Computed values

Compound	Case	Method	Remark	Result
unsupported (001) nanosheet comprising 6 cationic layers of orthorhombic Pca21-ZrO2	polar axis [001], (1×2) slab, 2 OH⁻/H⁺ adsorbed on the positive/negative faces and 1 Zr-site Ce per 53 Å² cell, dopants in the first cation layer of the positively polarized face	r2SCAN on r2SCAN+rVV10 geometries	not checked against measurements	ΔE_sol per Ce, C1 CeO2 → m-ZrO2 -0.207 eV per Ce
a free-standing (100) film of 6 cation layers cut from polar orthorhombic (Pca21) Hf0.5Zr0.5O2	polar axis c, Hf and Zr in alternate planes, 1×2 cell, bare, doped with 1 Ce for Hf per 51 Å² cell, dopants in the second cation layer at the face with the lower vacuum level before doping	r2SCAN on r2SCAN+rVV10 geometries	not checked against measurements	ΔE_sol per Ce, C1 CeO2 → m-HfO2 0.559 eV per Ce; doping-induced change in the work function difference between faces (initially higher vacuum-level face minus initially lower) 0.05 eV